A C atom (in C3H7ClSi; bonded to 3 H and C) of the adsorbed product of the step O-Si(nPr)Cl2* + H → O-Si(nPr)Cl* + HCl (earlier: Si(nPr)Cl3 binds at O-H and loses Cl as HCl) on α-cristobalite SiO$_2$(101) surface with 4.9 single silanol groups per nm² (adsorbate coverage of 0.61 per nm²) was studied in r2SCAN ΔSCF on r2SCAN+rVV10 geometries (remark: its lab check passed, but had no case like this; the product may have lower forms), where its core-level C 1s binding energy (from the vacuum level of the adsorbate-free surface, calibrated to one measured line) equals 290.12 eV. Within RPBE ΔSCF on r2SCAN+rVV10 geometries, a C atom (in C2H5N; bonded to 3 H and N) of the adsorbed product of the step NMe2* → MeN=CH2* + H* (earlier: NMe2 is adsorbed alone) on pristine Ru(0001) (adsorbate coverage of 0.99 per nm²) (remark: its lab check passed, but had no case like this; the product may have lower forms) is found to have a core-level C 1s binding energy (from the Fermi level, calibrated to one measured line) of 284.96 eV.